Computed values

trigonal Rb2SiF6 in No. 164; DFT-HSE06; volume: 16 Å³/atom
monoclinic MnNi3CuGa in No. 5; DFT-r2SCAN; largest atomic moment: 3.56 μB; magnetisation: 0.86 T; size of the spin polarisation at Fermi level: 46 %; lead of parallel spins over the best other order: 23 meV per magnetic atom
hexagonal Zr9Be8Si4Te3 in No. 189; DFT-r2SCAN; density: 5.74 g/cm³; energy above competing phases: -21 meV/atom; cohesive energy: 5.21 eV/atom
cubic InHf3N4 in No. 221; DFT-r2SCAN; volume: 12 Å³/atom